Computed values

When Ca3Sc2O6 (calcium scandium oxide) in I4/mmm, tetragonal (using the Ca3Ga2O6 cell parameters) is calculated with HSE, the average nearest-neighbor distance is 2.022 Å and the mean bond length between the Sc site and its 5 nearest neighbours is 1.942 Å.

When PdCuAsO in P4/nmm (+1.5% biaxial strain in the (001) plane, other dimensions held) is calculated with r²SCAN, the average nearest-neighbor distance is 2.241 Å, the shortest O–X distance (X in the first shell) is 2.006 Å and the maximum distance from O to its first-shell neighbors is 2.006 Å.

When intermetallic FeCo4Ga3 in R-3m, rhombohedral (biaxially strained by -3% in the (0001) plane, cell otherwise fixed) is calculated with GGA-PBEsol, the average nearest-neighbor distance is 2.378 Å, the shortest Fe–X distance (X in the first shell) is 2.375 Å and the maximum distance from Fe to its first-shell neighbors is 2.450 Å.

When Mn2Cl2BrI in Cm, monoclinic (120° spin spiral) is calculated with rev-vdW-DF2, the average nearest-neighbor distance is 2.633 Å.

When Ti3Sn in Cmcm (+3.38% shear strain between [100] and [010]) is calculated with r²SCAN, the average nearest-neighbor distance is 2.813 Å, the shortest Sn–X distance (X in the first shell) is 2.857 Å and the maximum distance from Sn to its first-shell neighbors is 3.097 Å.

We ran r²SCAN on Cu3Pd3In2SnSb in Pm, monoclinic (biaxially strained by +1.5% in the (001) plane, cell otherwise fixed) and found that its average nearest-neighbor distance is 2.634 Å, its shortest Sb–X distance (X in the first shell) is 2.487 Å and its maximum distance from Sb to its first-shell neighbors is 2.990 Å.

We ran GGA-PBEsol on intermetallic CrIr3 in P63/mmc, hexagonal (uniaxial ε_[0001] = +2.25%, ε⊥ = 0) and found that its average nearest-neighbor distance is 2.664 Å, its shortest Cr–X distance (X in the first shell) is 2.669 Å and its maximum distance from Cr to its first-shell neighbors is 2.690 Å.

When Sc2InTe (scandium indium telluride) in P63/mmc, hexagonal (using the Sc2InSe cell parameters) is calculated with r²SCAN, the average nearest-neighbor distance is 2.837 Å and the mean bond length between the Te site and its 6 nearest neighbours is 2.808 Å.

When Fr2CuCl5 (francium copper chloride) in P4/mmm, tetragonal (biaxially strained by +1.5% in the (001) plane, cell otherwise fixed) is calculated with r²SCAN, the average nearest-neighbor distance is 2.675 Å, the shortest Cl–X distance (X in the first shell) is 2.289 Å and the maximum distance from Cl to its first-shell neighbors is 2.575 Å.

We ran r²SCAN on Pb2Cd3SeTe4 in I4mm, tetragonal (using the Pb2Zn3SeTe4 cell parameters) and found that its average nearest-neighbor distance is 2.903 Å and its mean first-shell distance at the Cd site is 2.984 Å.

We ran r²SCAN on Y3CoTe (yttrium cobalt telluride) in P21/m, monoclinic (+4.5% shear deformation between [010] and [100]) and found that its average nearest-neighbor distance is 2.826 Å, its shortest Te–X distance (X in the first shell) is 3.123 Å and its maximum distance from Te to its first-shell neighbors is 3.381 Å.

We ran HSE06+D3 on AgAuCl4 in C2/m (+4.5% uniaxial strain along [001], other dimensions held) and found that its average nearest-neighbor distance is 2.349 Å, its shortest Ag–X distance (X in the first shell) is 2.652 Å and its maximum distance from Ag to its first-shell neighbors is 2.715 Å.

When intermetallic Nb3Al2Mo4 in P-3m1, trigonal (uniaxial ε_[1-100] = -4.5%, ε⊥ = 0) is calculated with r²SCAN, the average nearest-neighbor distance is 2.619 Å, the shortest Nb–X distance (X in the first shell) is 2.581 Å and the maximum distance from Nb to its first-shell neighbors is 3.196 Å.

When Ti2ZrSnS8 (titanium zirconium tin sulfide) in P2/m, monoclinic (using the Hf2ZrSnS8 cell parameters) is calculated with r²SCAN+rVV10, the average nearest-neighbor distance is 2.484 Å and the mean bond length between the Ti site and its 6 nearest neighbours is 2.476 Å.

When intermetallic MgHfYAg in P4mm, tetragonal (using the MgHfZrAg cell parameters) is calculated with r²SCAN, the average nearest-neighbor distance is 2.919 Å and the mean bond length between the Y site and its 12 nearest neighbours is 3.240 Å.

When CsAlAsH in P3m1 (+2.4% biaxial strain in the (0001) plane, other dimensions held) is calculated with HSE, the average nearest-neighbor distance is 2.177 Å, the shortest As–X distance (X in the first shell) is 2.553 Å and the maximum distance from As to its first-shell neighbors is 2.553 Å.